[vdW-DF-C09] Ga4TeSeS2 [P3m1], Si substituting for Ga (site 4 of 4), 1 in 16 (remark: doubtful): total spin magnetic moment of the cell = 0.099 μ_B, maximum local spin moment = 0.016 μ_B
[r2SCAN] HfSiC₂ [P3m1], neutral V_Si (site 2 of 3), 36-atom cell: total spin magnetic moment of the cell = 2 μ_B, maximum local spin moment = 0.257 μ_B
[PBEsol] o-hafnium oxide [Pca2₁], N_O (3-fold site), 6.25% N: total spin magnetic moment of the cell = 1 μ_B, maximum local spin moment = 0.495 μ_B
[r2SCAN] GaAlO₃ [Cm], neutral V_Ga (6-fold site), 30-atom cell: total spin magnetic moment of the cell = 3 μ_B, maximum local spin moment = 0.625 μ_B
[r2SCAN] BaMn₂Sb₂ [I4/mmm], neutral V_Sb, 25-atom cell: total spin magnetic moment of the cell = 1 μ_B, maximum local spin moment = 4.256 μ_B
[r2SCAN] YAl₃O₆ [R3], Ge_Al (site 1 of 3), 8.33% Ge: total spin magnetic moment of the cell = 1 μ_B, maximum local spin moment = 0.331 μ_B
[r2SCAN] CaH₁₂O₆Br₂ [P321], neutral Brᵢ, 42-atom cell: total spin magnetic moment of the cell = 1 μ_B, maximum local spin moment = 0.374 μ_B
[r²SCAN+D3(BJ)] BiSbTe₃, Si_Bi in a sheet, 25% Si (remark: doubtful: the moment doesn't fit the electron count, so bands are partly filled on this k-mesh): total spin magnetic moment of the cell = 0.860 μ_B, maximum local spin moment = 0.128 μ_B
[PBEsol] Be₃ZnO₃Se [Pm], Cu_Zn, 1 in 4 (remark: doubtful): total spin magnetic moment of the cell = 0.333 μ_B, maximum local spin moment = 0.055 μ_B
[HSE06] manganese aluminate spinel, neutral V_Al, 28-atom cell (remark: doubtful): total spin magnetic moment of the cell = 0.000 μ_B, maximum local spin moment = 4.183 μ_B
[r2SCAN] Ca2Mg4AsBi3 [P3m1], neutral Bi vacancy (site 3 of 3), 30-atom cell (remark: doubtful): total spin magnetic moment of the cell = 0.444 μ_B, maximum local spin moment = 0.017 μ_B
[r²SCAN+D4] ordered In₀.₂₅Ga₀.₇₅Te₀.₂₅Se₀.₇₅ [P3m1], neutral V_Ga (next to 1 Ga and 3 Se), under -0.75% of biaxial strain in the (0001) plane (on the ordered crystal's own axes), 32-atom cell (remark: doubtful: the moment doesn't fit the electron count, so bands are partly filled on this k-mesh): total spin magnetic moment of the cell = 0.556 μ_B, maximum local spin moment = 0.111 μ_B
[PBEsol] silica (SiO₂) [P1], Bi_Si (site 3 of 4), 25% Bi: total spin magnetic moment of the cell = 1 μ_B, maximum local spin moment = 0.244 μ_B
[PBEsol] La₂ScAlO₆ [R3̄], Zn_Al, 1 in 4: total spin magnetic moment of the cell = 1 μ_B, maximum local spin moment = 0.155 μ_B
[PBE] greenockite (cadmium sulfide), Mn_Cd, 1 in 18: total spin magnetic moment of the cell = 5 μ_B, maximum local spin moment = 4.092 μ_B
[HSE03] ordered WS₁.₅Se₀.₅ [P3m1], N_S (site 2 of 3), 1 in 12 (remark: doubtful): total spin magnetic moment of the cell = 0.500 μ_B, maximum local spin moment = 0.112 μ_B
[PBE] Si₂GeN₄ [P2₁/m], C_N (site 3 of 4), 1 in 16: total spin magnetic moment of the cell = 1 μ_B, maximum local spin moment = 0.372 μ_B
[LDA] cubic K2SiF6 [Fm-3m], neutral K vacancy, 36-atom cell: total spin magnetic moment of the cell = 1 μ_B, maximum local spin moment = 0.045 μ_B
[HSE06] InGa3Se4 [P3m1], Bi substituting for Se (site 3 of 4), 1 in 16 (remark: doubtful): total spin magnetic moment of the cell = 0.500 μ_B, maximum local spin moment = 0.157 μ_B
[PBE] Al₆P₅N [P31m], neutral Hᵢ, 36-atom cell (remark: doubtful: the moment doesn't fit the electron count, so bands are partly filled on this k-mesh): total spin magnetic moment of the cell = 0.853 μ_B, maximum local spin moment = 0.161 μ_B
[r2SCAN] SnSi₅C₆ [C2], neutral Cᵢ, 36-atom cell: total spin magnetic moment of the cell = 2 μ_B, maximum local spin moment = 0.427 μ_B
[PBEsol] rock-salt calcium sulfide [Fm3̄m], Bi_S, 6.25% Bi: total spin magnetic moment of the cell = 1 μ_B, maximum local spin moment = 0.281 μ_B
[PBE] ordered YSc₀.₅In₀.₅N₂ [R3m], neutral V_Y (site 1 of 2), 32-atom cell (remark: doubtful: the moment doesn't fit the electron count, so bands are partly filled on this k-mesh): total spin magnetic moment of the cell = 0.503 μ_B, maximum local spin moment = 0.119 μ_B
[revTPSS] ordered SnS₁.₅Te₀.₅ [Ima2], Sb_Sn (next to 4 S and 2 Te), 1 in 8 (remark: doubtful): total spin magnetic moment of the cell = 0.041 μ_B, maximum local spin moment = 0.010 μ_B